Calculated properties

Formula, Symmetry, System, Theory, Remark, Energy of formation [eV per atom]
YIn2AlN4, P4/mmm, -, RPA@r²SCAN, -, -0.54
Rh2AlInO8, P-1, -, GGA-PBEsol, -, -1.38
Pb2Sn2AsSb3, C2/m, -, rSCAN, doubtful: it includes the strain energy of another functional's geometry, 0.03
In3Al2N2As3, Imm2, -, r2SCAN meta-GGA, -, -0.30
Co6AlGaSi4, P6/mmm, -, HSE06 hybrid DFT, doubtful, -0.26
Li2LaRuO6, Fm-3m, -, BEEF-vdW, -, -1.54
RuNi2Si4, R-3m, -, r2SCAN meta-GGA, -, -0.34
MnAg5, Cmmm, -, DFT-LDA, doubtful: it includes the strain energy of another functional's geometry, 0.26
Ba5As2OSe, P4/mmm, -, revTPSS, doubtful: it includes the strain energy of another functional's geometry, -1.68
CdHg3S2TeSe, Imm2, "ordered, space group Imm2, 50% unlike pairs", r2SCAN meta-GGA, doubtful, -0.31
Sc3TlO, Pm-3m, -, MACE-MPA-0 (machine-learned potential), -, -1.46
MnFeCo20Pt2, Amm2, -, SevenNet-0 (machine-learned potential), -, 0.00
Zr6WSb2, P-62m, -, optB86b-vdW, -, -0.42
Ta3Sn, Pm-3n, -, PET-OMat-S (machine-learned potential), -, -0.04
MnRhPdGa, F-43m, -, revTPSS, doubtful: it includes the strain energy of another functional's geometry, -0.53
ZrTa2SiC4, R3m, -, LAK, doubtful: it includes the strain energy of another functional's geometry, -0.31